First-principles data

r2SCAN meta-GGA run on diffusion of the interstitial C along the Σ11 (113)[1-10] symmetric tilt grain boundary in fluorite CoSi2 (remark: not checked against measurements; the defect's lowest form includes an antisite, and might come apart; some host atoms leave their sites in the lowest form) finished: segregation energy relative to the same defect in bulk CoSi₂ (negative = favourable) = -0.84 eV
RPBE run on diffusion of the interstitial O along the coincidence interface of Si-terminated CoSi2(111) with Si-terminated 3C-SiC(111), matched at 9:13 surface cells, rotated by 13.9°, SiC strained by 1.5% and 1.5% (remark: the same calculation in r2SCAN missed its lab check; an idealized interface; some host atoms leave their sites in the lowest form) finished: segregation energy relative to the same defect in bulk CoSi₂ (negative = favourable) = -1.96 eV